Calculated properties

## amorphous form of Ga2O3, Ga atom (bonded to 4 O; 2.89 Å from the defect) at interstitial H (charge -1; as H on metal; nearest metals Ga at 1.6 Å, Ga at 2.0 Å, Ga at 2.7 Å, Ga at 2.9 Å and Ga at 2.9 Å)
HSE06 on r2SCAN geometries results
remark: such values missed their lab check; a learned potential made the glass; usually not the lowest form at this charge
⁷¹Ga quadrupolar coupling constant C_Q: -17.7 MHz